First-principles data

1. beta-mercuric sulfide, (110) surface, d$_{slab}$ = 16.6 Å: r²SCAN surface energy γ 0.22 J/m²
2. Ti$_{3}$Sn (space group No. 63), (001) surface, d$_{slab}$ = 4.7 Å: PET-OMAD-S (machine-learned potential) surface energy γ 1.56 J/m²
3. PdNiSi (space group No. 38), (010) surface, d$_{slab}$ = 11.2 Å: SevenNet-0 (machine-learned potential) surface energy γ 1.08 J/m²
4. TiTaSi$_{2}$ (space group No. 166), (11$\bar{2}$0) surface, d$_{slab}$ = 3.6 Å: PET-OMat-S (machine-learned potential) surface energy γ 1.74 J/m²
5. NiB (space group Cmcm), (001) surface, 7.4 Å film: PET-OMAD-S (machine-learned potential) surface energy γ 2.66 J/m²
6. θ-CuGa2 (space group P4/mmm), (001) surface, 5.8 Å film: PBEsol surface energy γ 1.02 J/m²
7. VCoNiSi3 (space group R3m), (11-20) surface, 3.8 Å film: PW91 (remark: doubtful: it includes the strain energy of another functional's geometry) surface energy γ 2.05 J/m²
8. rutile germanium oxide, (101) surface, d$_{slab}$ = 4.8 Å: PET-OMAD-S (machine-learned potential) surface energy γ 1.06 J/m²
9. ReCoP (space group No. 62), (010) surface, d$_{slab}$ = 3.8 Å: PBE surface energy γ 2.19 J/m²
10. Mg3Au (space group P63/mmc), (0001) surface, 8.5 Å film: PBE surface energy γ 0.84 J/m²
11. Ta$_{2}$W$_{3}$ (space group No. 69), (010) surface, d$_{slab}$ = 4.6 Å: PBEsol surface energy γ 3.18 J/m²
12. Sr$_{2}$Ca$_{2}$Bi$_{2}$O (space group No. 44), (100) surface, d$_{slab}$ = 9.6 Å: PET-OMat-S (machine-learned potential) surface energy γ 0.56 J/m²
13. MoReS$_{2}$Te$_{2}$ (space group No. 44), (110) surface, d$_{slab}$ = 15.3 Å: rev-vdW-DF2 (remark: doubtful: it includes the strain energy of another functional's geometry) surface energy γ 0.68 J/m²
14. nickel trialuminide (space group No. 166), (11$\bar{2}$0) surface, d$_{slab}$ = 4.3 Å: MEAM (force field) surface energy γ 1.07 J/m²
15. stumpflite (PtSb), (11$\bar{2}$0) surface, d$_{slab}$ = 8.5 Å: PBE surface energy γ 0.63 J/m²
16. Al2Cu (space group P-3m1), (10-10) surface, 7.4 Å film: EAM (force field) surface energy γ 1.28 J/m²